Computed values

Within PET-MAD-S 1.6 (machine-learned potential), CuInAl3GaO8 (space group R3m) (-1.5% biaxial strain in the (0001) plane, other dimensions held) is found to have an elastic strain energy of 5.972 meV/atom and an avg. in-plane stress (+ = tension) of -6.516 GPa.
wurtzite ZnSe (space group P63mc) (+2% biaxial strain in the (11-20) plane) was studied in PBEsol+D3, where its elastic strain energy equals 6.099 meV/atom and its avg. in-plane stress (+ = tension) equals 2.455 GPa.